First-principles data

Task: estimate the optB86b-vdW on r2SCAN geometries result for Ir at an interstitial site (Ir_i) in AlTa2C (P63/mmc, no. 194) (remark: not checked against measurements).
Answer: heat of solution of Ir from bulk iridium 0.53 eV

Task: estimate the r²SCAN result for Ni at an interstitial site (Ni_i) in ZrSi2 (Cmcm, no. 63) (remark: not checked against measurements).
Answer: heat of solution of Ni from bulk nickel -1.11 eV

Q: What does r²SCAN give for Br at a vacancy trap on the Si sublattice of VSi2 (P6222, no. 180) (Br coordinated by 5 V and 9 Si, vacancy formation energy included, Br referenced to Br2 gas and removed Si to elemental Si) (remark: not checked against measurements)?
A: The energy of solution ΔE_sol (ZPE not included) is 3.52 eV and the E_sol (with ZPE) is 3.55 eV.

Task: estimate the optB86b-vdW on r2SCAN geometries result for Fe on B's site in TaB2 (P6/mmm) (remark: not checked against measurements).
Answer: dissolution energy of Fe with elemental bulk Fe and B as reference states 0.11 eV